DFT results

## the reaction CHCHCCHCO* → CHCHCCHC* + O* on Ir(100)
RPBE//rev-vdW-DF2 results
activation barrier from the adsorbed reactant: 1.29 eV

## C2H6 adsorbed on bare wurtzite ZnO(10-10), coverage 0.75 per nm², intact
RPBE-D3//r2SCAN+rVV10 results
adsorption energy (negative if bound): -0.45 eV